We ran DFT-PBEsol on the (11-20) Ni₂AsBi surface (P-6m2) (5.7 Å thick layer) and found that its surface formation energy is 1.03 J/m^2.
We ran DFT-PBE on the (11-20) ordered PdSe₀.₅Te₀.₅ surface (P-6m2) (6.1 Å thick layer) and found that its surface formation energy is 0.45 J/m^2.
When the (0 1 0) surface of cobalt nickel silicide (CoNiSi₂) (Pmc2₁) (17.2 Å thick layer) is calculated with PET-OMat-S (machine-learned potential), the surface formation energy is 2.89 J/m^2.
When the (11-20) surface of InScSe3 (P63/mmc) (4.3 Å film) is calculated with DFT-PBEsol, the surface formation energy is 0.27 J/m^2.
When the (0 0 1) surface of Co-Cu-Al compound Co₂Cu₂Al (I4/mmm) (7.3 Å thick layer) is calculated with DFT-PBE, the surface formation energy is 1.53 J/m^2.
We ran DFT-PBE on the (1 0 0) ordered Ga₀.₈Al₀.₂P surface (I-4) (8.7 Å thick layer) and found that its surface formation energy is 1.09 J/m^2.
When the (11-20) surface of CdZnSeTe (R3m) (10.5 Å film) is calculated with DFT-PBE (remark: doubtful: it includes the strain energy of another functional's geometry), the surface formation energy is 0.08 J/m^2.
We ran CHGNet 0.3.0 (machine-learned potential) on the (1 0 0) monoclinic gallia surface (17.9 Å thick layer) and found that its surface formation energy is 0.26 J/m^2.
When the (1 1 0) B1 aluminium nitride surface (11.5 Å thick layer) is calculated with DFT (LDA) (remark: doubtful: it includes the strain energy of another functional's geometry), the surface formation energy is 3.80 J/m^2.
We ran DFT (LDA) on the (100) surface of HfTaSi4 (Pmma) (7.2 Å film) and found that its surface formation energy is 1.64 J/m^2.
We ran DFT-PBE on the (110) surface of InN (F-43m) (10.6 Å film) (remark: doubtful: it includes the strain energy of another functional's geometry) and found that its surface formation energy is 1.32 J/m^2.
We ran DFT-r2SCAN on the (11-20) surface of Li5TlIn (R3m) (6.8 Å film) (remark: doubtful: it includes the strain energy of another functional's geometry) and found that its surface formation energy is 0.74 J/m^2.
We ran r²SCAN+SOC on the (001) surface of tetragonal WSi2 (I4/mmm) (3.9 Å film) (remark: doubtful: it includes the strain energy of another functional's geometry) and found that its surface formation energy is 2.57 J/m^2.
We ran PW91 on the (0001) surface of lithium silver phosphide (Li₂AgP) (P6₃/mmc) (3.8 Å thick layer) and found that its surface formation energy is 0.45 J/m^2.
We ran PBE+D3(BJ) on the (1 0 0) ordered Ga₀.₅Al₀.₅N surface (Pmn2₁) (6.3 Å thick layer) (remark: doubtful: it includes the strain energy of another functional's geometry) and found that its surface formation energy is 2.36 J/m^2.
We ran RPBE on the (0 1 0) ordered In₀.₅Sc₀.₅N surface (Pna2₁) (10.6 Å thick layer) (remark: doubtful: it includes the strain energy of another functional's geometry) and found that its surface formation energy is 1.32 J/m^2.
We ran PET-OMAD-S (machine-learned potential) on the (11-20) surface of wurtzite CdSe (P63mc) (8.6 Å film) and found that its surface formation energy is 0.30 J/m^2.
When the (0 0 1) iron monoboride surface (Cmcm) (5.9 Å thick layer) is calculated with DFT-PBEsol, the surface formation energy is 3.45 J/m^2.
When the (11-20) NbSiC₂ surface (R3m) (6.4 Å thick layer) is calculated with PET-MAD-S 1.6 (machine-learned potential), the surface formation energy is 2.06 J/m^2.
When the (1 1 0) calcium metavanadate surface (C2/m) (13.8 Å thick layer) is calculated with PET-MAD-S 1.6 (machine-learned potential), the surface formation energy is 0.56 J/m^2.
When the (1 0 0) surface of indium copper oxide (In₃Cu₅O₄) (P2) (4.5 Å thick layer) is calculated with PW91 (remark: doubtful: it includes the strain energy of another functional's geometry), the surface formation energy is 0.41 J/m^2.
When the (100) surface of Mg2ZnO3 (C2/m) (12.8 Å film) is calculated with rigid-ion Morse (force field), the surface formation energy is 1.06 J/m^2.
When the (010) surface of Al3PAsSb (Cm) (4.1 Å film) is calculated with DFT-r2SCAN (remark: doubtful: it includes the strain energy of another functional's geometry), the surface formation energy is 0.63 J/m^2.
When the (110) surface of Pb2SnSe2Te (I4/mmm) (12.2 Å film) is calculated with DFT-r2SCAN (remark: doubtful: it includes the strain energy of another functional's geometry), the surface formation energy is 0.21 J/m^2.